Ta(NH2)(HI)I adsorbed on N-terminated ε-TaN(10-11) by rev-vdW-DF2 (remark: some starts fell apart, so it may be short-lived) => adsorbate Ta–N bond length 2.17 Å, d$_{max}$(N-H) within the adsorbate 1.03 Å